| Formula | Space group | Method | Result | observed |
|---|---|---|---|---|
| KBiCuCl5 | C2/c | r2SCAN+rVV10 | computed spin-orbit-corrected direct band-gap energy 0.99 eV | - |
| K2 O12 Sr1 V4 | P4/nbm | r2SCAN shifted to the HSE06 gap | absorption threshold for vertical transitions at α = 1 μm⁻¹ 4.70 eV; computed absorption edge offset above E$_{g}$ 0.10 eV; absorption threshold for vertical transitions at α = 10 μm⁻¹ 4.77 eV; 589 nm absorption coefficient due to k-conserving transitions 0.00 per μm; theoretical maximum power conversion efficiency of a 0.5 μm thick solar cell from direct absorption 0.0 % | - |
| Au2 La1 Si1 Zn1 | I$\bar{4}$m2 | r2SCAN | unscreened Drude plasma energy 4.78 eV; minimum unscreened ħω_p over polarizations 3.96 eV; lowest plasmon energy 12.81 eV; localised surface plasmon Q factor (−ε$_{1}$/ε$_{2}$) for 633 nm light 0.12; solar absorptivity of the opaque material 41 %; VLT (10 nm film) 22 % | - |
| C$_{6}$H$_{10}$GdN$_{3}$O$_{11}$P$_{2}$ | C2/c | r2SCAN+rVV10 shifted to the HSE06 gap | refractive index in the long-wavelength limit 1.64; high-frequency dielectric constant 2.70; refractive index at 589 nm 1.66; birefringence in the long-wavelength limit 0.107; 589 nm birefringence 0.117; Abbe value 47 | - |
| Ba2 C1 Co2 Ge2 | P$\bar{1}$ | r2SCAN | unscreened Drude plasma energy 2.82 eV; minimum unscreened ħω_p over polarizations 1.61 eV; lowest plasmon energy 10.83 eV; solar absorptivity of the opaque material 54 %; VLT (10 nm film) 41 %; width of the energy range where the principal components of Re ε differ in sign 0.00 eV | - |
| F5 V1 Zn1 | P2$_{1}$/c | HSE06 | maximum absolute site-projected moment within V spheres 1.51 μB | - |
| Pd9 Sb2 V1 | P4/mmm | r2SCAN with spin–orbit coupling | anisotropy constant K 0.53 MJ/m³; magnetocrystalline anisotropy energy 0.62 meV per magnetic atom | - |
| Au2 Ni2 Zn3 | C2/m | r2SCAN | bulk modulus B 148 GPa | - |
| Fr1 Na1 Po1 | P4/nmm | r2SCAN+rVV10 | electron density-of-states effective mass 0.17 m_e; N$_{c}$ at 300 K 1.7e+18 cm^-3; CB1–CB2 separation 0.98 eV; hole eff. mass 1.3 m_e; hole DOS mass m$_{dh}$ 2.1 m_e; valence band effective density of states N$_{v}$ at 300 K 7.6e+19 cm^-3 | - |
| Nb1 O24 P6 V5 | P1 | HSE06 | maximum absolute site-projected moment within V spheres 2.32 μB | - |
| I6 Ru1 Zr1 | P31m | r2SCAN+rVV10 shifted to the HSE06 gap | ordinary-ray index of refraction at a wavelength of 589 nm 2.54; index of refraction for c-polarized light (589 nm) 2.91 | - |
| C$_{12}$H$_{12}$N$_{2}$OS | P2$_{1}$ | r2SCAN+rVV10 | ΔH$_{f}$ -0.10 eV per atom | - |
| CsCoScCl6 | C2 | r2SCAN+U+rVV10 | Co quadrupolar coupling constant C$_{Q}$ (absolute value) 83.3 MHz; highest ν$_{NQR}$(Co) 17.8 MHz; Sc-site V$_{zz}$ -0.097 ×10²¹ V/m²; scandium electric field gradient (EFG) asymmetry parameter 0.70; Sc quadrupolar coupling constant C$_{Q}$ (absolute value) 0.516 MHz; highest ν$_{NQR}$(Sc) 0.105 MHz | - |
| strontium sulfate (SrSO$_{4}$) | I4$_{1}$/a | r2SCAN | shear modulus G 30.7 GPa; Young's modulus 81.8 GPa; Poisson's ratio 0.33; D$_{calc}$ 3.98 g/cm3; hydrostatic bulk modulus 81.0 GPa; universal anisotropy index A^U 1.6 | SrSO4 (celestite, Pnma): shear modulus 21.4 GPa, Poisson's ratio 0.38 (isotropic polycrystal average), bulk modulus 81.8 GPa (single crystal, 298 K, adiabatic); SrSO4 (phase not stated): density 3.96 g/cm³ (orthorhombic) |
| Ni3 Si1 Zn2 | Cmmm | r2SCAN | ΔH$_{f}$ -0.36 eV per atom | - |
| Au4 Ir1 Y5 | P4/mmm | r2SCAN | imaginary part of the dielectric constant due to interband transitions at 3 eV 7.3; imaginary part of the dielectric constant due to interband transitions at 5 eV 8.3 | - |
| Ca3HfSi2O9 | P21/c | r2SCAN | energy separation between the two highest valence bands 0.00 eV | - |
| Cs2 F7 Ta1 | C2/c | r2SCAN | effective electron mass at 2° to the c direction 12 m_e; electron effective mass along b 41 m_e | - |
| Ca1 F6 Mn1 Zn1 | P$\bar{3}$1c | r2SCAN+U | m$_{n}$* parallel to the (001) plane 0.53 m_e; electron m* (∥ c) 0.57 m_e | - |
| Cu1 Pd1 Rh1 Ti1 | F$\bar{4}$3m | r2SCAN | computed band gap 0.00 eV | - |
| Ag1 Cu1 F6 Na1 | P4$_{2}$nm | r2SCAN+U | average Bader volume per Na atom 7.8 Å3; average Bader volume per Ag atom 15.0 Å3; average Bader volume per Cu atom 7.2 Å3; average Bader volume per F atom 14.2 Å3 | - |
| F1 Rh1 S1 | P3m1 | r2SCAN+rVV10 | first-order pressure coefficient of the electronic gap -66.0 meV/GPa; computed bandgap volume deformation potential α$_{V}$ 2.84 eV; computed dE_g^dir/d ln V 0.83 eV; hydrostatic bulk modulus 43.0 GPa | - |
| Sr5Pt2Sn | I4/mcm | r2SCAN | ρλ product along the least favorable axis 47.0 ×10⁻¹⁶ Ω m² | - |
| Ge6 Mg1 V6 | P6/mmm | r2SCAN | R at λ = 450 nm 44 %; R at λ = 550 nm 46 %; R at λ = 633 nm 48 %; R at λ = 650 nm 48 % | - |